Simulation summary

## zincblende BN, Taᵢ
r2SCAN meta-GGA results
remark: the guest may have taken a host atom's site
Bader charge of the Ta atom in charge state +3: 2.42 e
Bader charge of the Ta atom in charge state +1: 2.12 e
Bader charge of the Ta atom in charge state 0: 2.02 e